Calculations on the reaction IrCp(CO)2* → IrCp(CO)* + CO* on Ir(211) precovered with 5.5 H per nm² (supercell area of 1.82 nm²) with rev-vdW-DF2 (remark: this method missed its lab check on clean surfaces' barriers) yield a saddle-point energy with respect to the gaseous reactant of -3.56 eV and a TS energy shift, covered minus clean surface, gas-referenced of 1.27 eV.
Calculations on the elementary step HCOOH* → HCO* + OH* over Mo(321) in the presence of 3.6 preadsorbed N(CH3)2 species per nm² (supercell area of 1.11 nm²) with optB88-vdW//rev-vdW-DF2 (remark: the same calculation in rev-vdW-DF2 missed its lab check on clean surfaces' barriers; any barrier to entering the layer is left out; only an estimate, as no saddle converged) yield a saddle-point energy with respect to the gaseous reactant of -1.41 eV.
Calculations on the dissociation of adsorbed HCOOH into HCOO* and H* on Ru(10-15) carrying 0.6 p-cymene per nm² (1.69 nm² cell, cymene: p-cymene) with rev-vdW-DF2 (remark: this method missed its lab check on clean surfaces' barriers; the search may have missed a lower arrangement of the layer; any barrier to entering the layer is left out) yield a saddle-point energy with respect to the gaseous reactant of -0.84 eV.
Calculations on the reaction Rh(C2H4)2(Cp)* → Rh(C2H4)2* + (Cp)* on Rh(211) precovered with 1.7 (Cp) per nm² (1.78 nm² cell) with optB88-vdW//rev-vdW-DF2 (remark: the same calculation in rev-vdW-DF2 missed its lab check on clean surfaces' barriers; the saddle has no imaginary mode on a rigid slab; the search may have missed a lower arrangement of the layer; the saddle is mainly another motion than the bond's breaking) yield a saddle-point energy with respect to the gaseous reactant of -2.42 eV.